We ran DFT-r2SCAN on CN4Si2 (100) (Aea2) (13.8 Å film) and found that its ionization energy is 6.84 eV. We ran DFT-PBE on the (010) surface of Nb2AsP (Imm2) (10.1 Å film) and found that its WF is 4.55 eV. We ran PET-MAD-S 1.6 (machine-learned potential) on V_{Pb}^0 in CdNa2Pb (F-43m) (32-atom cell, from the pure elements) and found that its defect formation enthalpy ΔHf is 1.56 eV. When AgPb (110) (Pm-3m) (10.3 Å film) is calculated with DFT-PBEsol, the average DOS within approximately ±0.2 eV of the Fermi level is 0.513 states/eV per atom. We ran r2SCAN+D3(BJ) on a two-dimensional crystal of S4SnTa (P2/m) (1 layer) and found that its cleaving energy is 0.34 J/m^2. We ran DFT-PBE on NbTa3Si4 (Pmm2) and found that its average DOS within approximately ±0.4 eV of the Fermi level is 0.415 states/eV per atom. When pyrite-type zinc diselenide (110) (Pa-3) (4.5 Å film) is calculated with HSE06@PBE, the E_vac − E_CBM is 3.98 eV. When AlInPSb (P3m1) is calculated with PET-OMat-S (machine-learned potential), the min. optical phonon freq. at Γ (imag. as negative) is 47.90 cm⁻¹. When 2H-tin disulfide is calculated with PBE+D3(BJ), the conduction-band effective mass is 0.38 m0. When a sheet of scacchite (MnCl2) (R-3m) (3 layers) is calculated with rev-vdW-DF2 (remark: not the ground state), the cleaving energy is 0.21 J/m^2. We ran DFT-r2SCAN on ordered Bi2Se0.5S2.5 (P21/m) and found that its volume per atom is 26.6 Å³ per atom. When Ti substituting for Bi in Bi2O2Se (I4/mmm) (1 in 10) is calculated with DFT-PBE, the maximum site-projected spin moment is 0.603 Bohr magnetons. When Al2GeO7Si (Cm) is calculated with MACE-MPA-0 (machine-learned potential), the formation energy from the elements is -2.71 eV/atom. We ran MACE-MPA-0 (machine-learned potential) on Li2ZnSi3 (P3m1) and found that its volume per atom is 15.7 Å³ per atom. We ran DFT-PBE on Al4Sb3As (P-43m) and found that its crystallographic density Dx is 3.996 g/cm3, its average nearest-neighbor distance is 2.594 Å, its unit cell dimension a is 6.107 Å, its mean Sb–neighbor distance (4 nearest neighbors) is 2.681 Å and its mean As–neighbor distance (4 nearest neighbors) is 2.542 Å. We ran DFT-r2SCAN on In5GaAs2P4 (P1) and found that its conduction-band effective mass is 0.06 m0. We ran DFT-r2SCAN on a slab model of the (11-20) surface of CuPt (about 10 Å thick ({110} on the underlying cubic axes), with Co for the outermost Cu) and found that its total magnetic moment per atom is 0.38 μ_B/atom. When the (11-20) surface of CuCrS2 (R3m) (3.5 Å film) is calculated with DFT-r2SCAN (remark: doubtful: it includes the strain energy of another functional's geometry), the surface energy is 0.60 J/m^2. When Al12Mo (001) (Im-3) (3.8 Å film) is calculated with DFT-PBEsol, the average DOS within approximately ±0.2 eV of the Fermi level is 0.693 states/eV per atom. We ran SevenNet-l3i5 (machine-learned potential) on Ag4O8SSe (F222) and found that its volume per atom is 15.1 Å³ per atom. We ran DFT-r2SCAN on BaHfO6SnSr (P2/m) and found that its crystallographic density Dx is 7.359 g/cm3, its average nearest-neighbor distance is 2.213 Å, its unit cell dimension a is 5.802 Å, its unit-cell edge length b is 4.132 Å, its unit-cell edge length c is 5.817 Å and its angle β between the conventional lattice vectors a and c is 90.17 deg. When a (100) slab of platinum dibismuthide (PtBi2) (I4/mmm) (5.1 Å film) is calculated with DFT-PBEsol, the average DOS within approximately ±0.2 eV of the Fermi level is 0.538 states/eV per atom. We ran PBE+D4 on fluorite-type strontium chloride (111) (Fm-3m) (16.0 Å film) and found that its E_vac − E_CBM is 1.98 eV. When iridium disulfide (IrS2) (Pa-3) is calculated with DFT-PBEsol, the formation energy from the elements is -0.44 eV/atom. In experiments on IrS2 (Pnma), the formation enthalpy is -144.8 kJ/mol (298 K).